First-principles data

Calculations on Sn2Si2CGe3 (Pmm2) with MS2 yield a density of states within about 0.4 eV of the Fermi level of 0.094 states/eV per atom.
With r2SCAN+rVV10, we obtain for a (010) slab of modderite (CoAs) (film thickness 7.0 Å) a density of states within about 0.4 eV of the Fermi level of 0.561 states/eV per atom, a spin polarisation near the Fermi level of -33.28 % and a largest spin moment on one atom of 1.146 μB.